manganese nickel sulfide MnNiS$_{4}$, 2D form | HISS (remark: doubtful) | conduction band minimum below the vacuum level: 5.35 eV
KHSe$_{3}$ in P$\bar{1}$, triclinic, (100) facet, film 12.6 angstroms in thickness | BEEF-vdW | conduction band minimum below the vacuum level: 3.90 eV